[r2SCAN] B2NAs (P-4m2), -1% biaxial strain in the (110) plane: strain normal to the (110) plane = 0.517 %
[PBEsol+D3] CdHgPCl (Pmm2, No. 25), -1.2% (010) biaxial strain (remark: doubtful): hole mass (harmonic mean over directions) = 0.471 m_e
[PBE] Ir4InAlB4 (C2/m): density of states within about 0.2 eV of the Fermi level = 0.163 states/eV per atom
[PBE] Ni2GaBi (Pmn21, No. 31): lattice constant a = 4.047 Å, lattice constant b = 6.229 Å, lattice constant c = 5.182 Å, density = 10.07 g/cm³, mean distance to the nearest neighbour = 2.539 Å, shortest distance from Ni to its first shell of neighbours = 2.460 Å
[SevenNet-l3i5 (machine-learned potential)] RuPd2Ni3Si3 (Amm2, No. 38), +3% (001) biaxial strain, out-of-plane dimension fixed: energy relative to the unstrained cell = 28.85 meV/atom, mean in-plane stress, positive in tension = 11.42 GPa
[rev-vdW-DF2] WSn2S2Se4 (P3m1): density of states within about 0.2 eV of the Fermi level = 0.217 states/eV per atom
[PBEsol] WS2, 2D sheet: ionization potential = 5.70 eV
[PBE] RbNiCl3 (P63/mmc, No. 194), -2.25% (0001) biaxial strain, out-of-plane dimension fixed (remark: without LO-TO splitting): highest zone-center phonon frequency = 276 cm⁻¹